We ran PET-OMat-S (machine-learned potential) on Ag₃Cu₃Bi₂ in Pmm2 (remark: without LO-TO splitting) and found that its highest Γ-point phonon frequency is 175 1/cm.
When Pb₂YInSe₅ in Cmc2₁ is calculated with r2SCAN, the electron effective mass is 0.26 m0.
When KAgSiF₆ in F-43m is calculated with PBE, the average volume per atom is 16.3 Å^3/atom.
We ran PBEsol on In₄B₂As₃Sb₃ in C2 and found that its ΔEf is 0.09 eV atom⁻¹.